DFT results

compound; symmetry; system; theory; remark; result
a-InZnO (In:Zn = 2:1); -; Zn atom (bonded to 5 O at 1.92 to 2.34 Å), pristine structure from quench run 4; r2SCAN with semicore states; "such values missed their lab check; a learned potential made the glass"; C_Q (e²qQ/h) of ⁶⁷Zn -19.0 MHz
wurtzite AlN; P63mc; Be on Al's site next to a vacancy of Al, in its lowest form at each charge; HSE06; "the spin is unsure; not checked against measurements"; "relaxation volume of the defect with charge -1, electron chemical potential at the VBM 0.0 Å³; relaxation volume for q = -1, EF at the CBM -7.0 Å³; strain derivative of the defect formation energy, dE_f/dε, for biaxial tension in the (001) plane, q = -1, EF at the VBM -114 meV/%; rate of change of the formation energy with uniaxial-stress tensile strain along [100], q = -1, Fermi energy at the valence band edge, lowest value over orientations -59 meV/%; maximum strain derivative of the defect formation energy over orientations, uniaxial tension along [100], charge state -1, Fermi level at the VBM -28 meV/%"